Computed values

According to r2SCAN+rVV10, a free-standing h-BN monolayer with one N vacancy and one O atom on its surface (at the saddle point for crossing the sheet, with one of the relaxed defect's two inequivalent sides defined as upper) has a height above the sheet's mid-plane of 0.01 Å, an atoms-in-molecules (Bader) charge of the oxygen atom of -1.73 e, a magnetic moment in the PAW sphere of O of 0.01 μB, a distance d(O–B) from the guest O to the sheet's closest B of 1.46 Å, a maximum atomic displacement in the sheet of 0.43 Å and a membrane deformation energy of 0.42 eV.

According to PBEsol on r2SCAN geometries, interstitial Mo in amorphous SiOCN containing 11% H (charge state q = +1, electron chemical potential at midgap, average over the cells' most stable sites) (remark: not checked against measurements; the glass is a bond-switching model) has an incorporation energy with respect to bulk Mo of 4.82 eV and a solution energy relative to an isolated Mo atom of -2.29 eV.

At the r2SCAN + T-matrix and Boltzmann transport level, Cd on C's site in 3C-SiC [F-43m] (charge +4, no free-carrier scattering, 1e20 defects/cm³) (remark: this method missed its lab check on dopants that give free carriers; the defect's scattering is probably a little low) shows a LTC at room temperature with a 20 nm boundary MFP of 27.9 W/m·K, a LTC at room temperature with a 100 nm boundary MFP of 60.6 W/m·K and a LTC at room temperature with a 1000 nm boundary MFP of 108 W/m·K.

According to rev-vdW-DF2//r2SCAN+rVV10, MoCl5 adsorbed on a full inhibitor layer of acetic acid (bound by AcOH + OH* → C2H3O2* + H2O; 3.4 per nm²), less one molecule per cell, on a-SiO$_2$ (4.1 OH/nm²) (1.45 nm² periodic slab model) (remark: not checked against measurements; one patch of a glass that a learned potential made; the slab has a lower form) has a molecular adsorption energy, E(surface + molecule) − E(surface) − E(molecule) of -0.94 eV.

At the optB88-vdW//rev-vdW-DF2 level, the reaction Al(N(CH3)2)3F* → Al(N(CH3)2)3* + F* on Al-terminated RuAl(100) (remark: the same calculation in rev-vdW-DF2 missed its lab check) shows a reaction barrier measured from the adsorbed reactant of 0.54 eV.

According to DD-RSH-CAM, tantalum incorporated on the lithium sublattice in ferroelectric NbLiO$_3$ has a ZPL (h⁺ capture at q = +3) of 4.79 eV, a lattice reorganization energy λ (h⁺ capture, initial q = +3) of 0.79 eV, an average phonon energy ⟨ħω⟩ for hole trapping at a defect of charge +3 of 96 meV, a lower bound on the electron–phonon coupling strength (Huang–Rhys S) for hole capture at defect charge +3 of 8.2, a classical nonradiative hole-trapping barrier (defect charge +3 before capture) of 5.04 eV and a PL band maximum ħω_max for radiative capture of a VBM hole in charge state +3 of 4.00 eV.

At the HSE06 ΔSCF on r2SCAN+rVV10 geometries level, a surface O atom (bonded to H and Ga, and to Hf of the adsorbate; 1.0 Å below the adsorbate-free surface's top heavy atom) beside the adsorbed product of the step O-H* + Hf(NMe2)4 → O-Hf(NMe2)3* + HNMe2 on amorphous InGaZnO4 with 6.9 OH per nm² (coverage 0.86 per nm²) (remark: its lab check passed, but had no case like this; one small patch, and a learned potential made the glass; the surface is metastable, as it has a lower form; the product may have lower forms) shows a binding energy E$_b$ of the oxygen 1s level with respect to the vacuum level of the surface without adsorbates (calibrated to one measured line) of 536.19 eV and a ΔBE(O 1s) vs. the substrate peak of 1.66 eV.

According to harmonic transition-state theory on optB88-vdW//rev-vdW-DF2, the surface reaction HF_ad → F_ad + H_ad on Mo(110) in the presence of 11.6 preadsorbed C per nm² (periodic surface cell of 1.12 square nanometres) (remark: the same calculation in rev-vdW-DF2 missed its lab check on clean surfaces' barriers; the surface itself rearranges; the layer rearranges into a lower form than its reference; the layer has a lower arrangement that the search missed; counts from the reactant's rearranged layer; the search may have missed a lower arrangement of the layer; may include a further rebuilding of the surface) has a log10 of the backward rate constant in site⁻¹ s⁻¹ at 300 °C and unit coverages of -5.8.

According to rev-vdW-DF2//r2SCAN+rVV10, the reaction Ru(EtCp)(dmpd) → C14H19Ru* + H* (by C-H scission; Ru(EtCp)(dmpd) = (2,4-dimethylpentadienyl)(ethylcyclopentadienyl)ruthenium) at a full inhibitor layer of butanethiol (bound by BuSH → C4H9S* + ½ H2; 5.7 per nm²) on bare Ru(0001) (1.57 nm² cell) (remark: not checked against measurements; a surface atom is drawn up, over an unknown barrier; from a constrained structure, not a true saddle) has a TS energy relative to separated reactants of 5.07 eV, an activation energy from the adsorbed state of 5.51 eV and an E$_{TS}$(inhibited) − E$_{TS}$(uninhibited), each at its best site of 6.23 eV.

At the HSE06 at r2SCAN's lattice level, a hydrogen–carbon defect pair ($\mathrm{H_{i}}$–$\mathrm{C_{O}}$) in HfO$_2$ [Pca2$_1$] (charge -3, at a 4-fold site of O, C1 symmetry, local vibrational mode: the 3rd highest of 4) shows a harmonic wavenumber ν̃ of 1093 cm⁻¹.

According to r2SCAN, the 90° Shockley partial in C [Fd-3m] (Burgers vector 1/6⟨112⟩, line along ⟨110⟩, glide plane (111), core structure: glide set, with the single-period reconstruction, dipole array with cores 12 Å apart) (remark: the same calculation in HSE06 missed its lab check) has a highest occupied electronic state referenced to the bulk valence band edge (bulk E$_g$ = 4.38 eV) of 0.03 eV and a lowest unoccupied level relative to the bulk VBM (bulk band gap 4.38 eV) of 3.73 eV.

At the LAK level, carbon on oxygen's site in a stack of monoclinic HfO$_2$(010) sandwiched between TiN(001) electrodes (within the monoclinic HfO$_2$ layer, d = 9.3 Å from the electrode's outermost plane, interface 1, 3 Hf neighbours, 9.4×10¹³ cm^-2) (remark: one site in one model) shows a defect charge state q at the Fermi level of the electrode of -2 e, an electrons donated by the defect to the electrode (Bader) of -0.94 and a Q$_{Bader}$(C) of -2.02 e.